With DFT-r2SCAN, we obtain for SrHgSn2O6 (Pmn21) (temperature: 300) a highest principal lattice thermal conductivity (LTC) at 300 K from an r2SCAN phonon BTE calculation of 1.86 W/m·K, a lowest directional κ$_{L}$ at 300 K (r2SCAN, phonon BTE) of 1.56 W/m·K, a κ$_{L}$ anisotropy (max/min) at 300 K from the r²SCAN phonon BTE of 1.19, a direction-averaged phonon thermal conductivity of the isotopically pure crystal at 300 K from the Boltzmann transport equation with r2SCAN of 1.69 W/m·K, a mean fractional phonon linewidth ⟨Γ/ω⟩ at T = 300 K from r²SCAN of 5.1 % and a proportion of κ$_{L}$ due to wave-like phonon tunnelling at 300 K (Boltzmann equation, r2SCAN) of 34 %. With DFT-r2SCAN, we obtain for NiLi$_{2}$H$_{2}$ (I4/mmm) a mass per unit volume of 2.93 g/cm3, an energy above the convex hull of competing phases of 98 meV per atom, an E$_{coh}$ of 2.77 eV per atom and a total DOS at the Fermi energy of 0.11 per eV per atom. With DFT-HSE06, we obtain for Li$_{2}$PNS$_{2}$ (Cmc2$_{1}$) a calculated band gap of 3.99 eV. Calculations on Ti2WS8 (P21/m) with r2SCAN+rVV10 yield a magnetization M of 0.00 μB per atom. With DFT-r2SCAN, we obtain for Hf4CN2S2 (R-3m) (wavelength: 633, thickness: 10) a solar-weighted absorptance of a planar surface of 59 %, a visible light transmission (VLT) at 10 nm film thickness of 62 %, a photon-energy span of the hyperbolic band of 0.65 eV and a reflectance difference between polarizations at 633 nm of 21 points. With DFT-r2SCAN, we obtain for 3R-RhAgO$_{2}$ a clamped-ion dielectric permittivity ε(∞) of 10.30. With r2SCAN, of the electrons alone, at long wavelengths, we obtain for VTaBaO$_{6}$ (Pc) a refractive index n of 2.212 and an optical anisotropy Δn of 0.094. Calculations on La$_{3}$CaSi$_{4}$ (Amm2) with DFT-r2SCAN yield an E$_{form}$ of -0.74 eV per atom.